Computed values

Calculations on the etch step (*O)2Si(CH3)2 + HF(g) + NH3(g) → (*O)2SiF(CH3) + CH4(g) + NH3(g) (HF replacing CH3, with NH3 as the proton's relay) on SiO2 (amorphous, Si-CH3 coverage 4.1 nm⁻²) (fourfold-coordinated Si, initially 1.64/1.65 Å from its O neighbors and 1.84/1.85 Å from its C neighbors, 1.84 Å bond dissociates, 1.45 nm² simulation cell) with RPBE//r2SCAN+rVV10 (remark: not checked against measurements; one patch of a glass that a learned potential made; one site of one small amorphous model) yield a simultaneous adsorption energy of both reactant molecules (below zero when bound) of -0.56 eV and a reaction energy from separated reactants to separated products at the most favorable site found of -2.57 eV.

With RPBE//r2SCAN+rVV10, we obtain for the etch step (*Si)2(*SiH)Si(OH) + HF(g) + H2O(g) → (*Si)(*SiH)SiF(OH) + *SiH + H2O(g) (HF breaking the Si-Si back bond, with H2O as the proton's relay) on (2×1)-reconstructed Si(100) with OH/H-capped dimers (one of each per dimer), every OH on the same side of the row (in-plane supercell area: 1.18 nm2) (remark: not checked against measurements) a joint adsorption energy of both molecules prior to reaction, with negative values for bound states of -0.67 eV, a reaction energy from the separated reactants to the separated products of -0.38 eV, a reaction energy to the adsorbed products, referenced to the separated reactants, excluding desorption of -0.45 eV and an E_des(product) of 0.07 eV.

With ωB97M-V//r2SCAN+rVV10, we obtain for the etch step (*N)2(*NH)Si(NH2) + HF(g) + NH3(g) → (*N)2SiF(NH2)···*NH2 + NH3(g) (HF adding across the Si-N back bond (to *NH), with NH3 as the proton's relay) on β-Si3N4(0001) with 6.0 NH2 and 6.0 NH per nm² (1.50 nm² cell) (remark: not checked against measurements) a joint adsorption energy of both molecules prior to reaction, with negative values for bound states of -1.11 eV, a reaction energy from the separated reactants to the separated products of 0.33 eV, a reaction energy to the adsorbed products, referenced to the separated reactants, excluding desorption of 0.02 eV and an E_des(product) of 0.30 eV.